First-principles data

Calculations on the (1 0 1̄) surface of monoclinic Al₂Ho₂Ge₃ [No. 12] with DFT-r2SCAN yield a surface energy σ of 0.80 J/m^2.
With DFT-HSE06, we obtain for tetragonal Cd₄CsAs₃ [No. 123] a calculated band gap Eg of 0.82 eV.